DFT results

## La3Sb5O12 (space group I-43m)
r2SCAN with spin–orbit coupling results
spin splitting of the valence band: 0.00 meV
spin-splitting energy ΔE (CB): 3 meV

## C$_{17}$H$_{17}$N$_3$O$_2$ (space group Pc, no. 7)
r2SCAN with spin–orbit coupling results
spin splitting of the valence band: 0.00 meV
spin-splitting energy ΔE (CB): 0.00 meV